Simulation summary

Q: What does HSE03 give for Cr2Hf2C3 (chromium hafnium carbide) (space group C2/m, No. 12)?
A: The density of states within about 0.2 eV of the Fermi level is 0.471 states/eV per atom.

Task: estimate the HSE result for the (010) surface of YHfNi2Al4 intermetallic (space group Amm2, No. 38) (4.1 Å thin film).
Answer: density of states within about 0.2 eV of the Fermi level 0.591 states/eV per atom

Q: What does HSEsol give for the (10-10) surface of Mg3La3Pt2Pd intermetallic (space group P-62m, No. 189) (6.6 Å thin film)?
A: The density of states within about 0.2 eV of the Fermi level is 0.577 states/eV per atom.

Q: What does r²SCAN give for the (001) surface of Y2Ta2C3 (yttrium tantalum carbide) (space group C2/m, No. 12) (16.3 Å thin film)?
A: The density of states within about 0.2 eV of the Fermi level is 0.434 states/eV per atom.

Task: estimate the GGA-PBEsol result for a slab cut parallel to the (10-10) plane of La6GaSn2 intermetallic (film thickness ~7 Å, plane indexed on the ordered lattice, Sc replacing the outermost La atoms).
Answer: density of states within about 0.2 eV of the Fermi level 1.133 states/eV per atom

Task: estimate the BEEF-vdW result for Sr2Ca (space group I4/mmm).
Answer: density of states within about 0.2 eV of the Fermi level 1.338 states/eV per atom

Q: What does LDA give for CsCl-type AlDy?
A: The density of states within about 0.2 eV of the Fermi level is 4.170 states/eV per atom, the mean Fermi velocity is 0.749 10⁵ m/s, the spin polarisation near the Fermi level is -89.37 % and the largest spin moment on one atom is 5.151 μB.

Q: What does r2SCAN+rVV10 give for CaLaNi4Ge2 (space group P-6m2)?
A: The density of states within about 0.2 eV of the Fermi level is 0.593 states/eV per atom.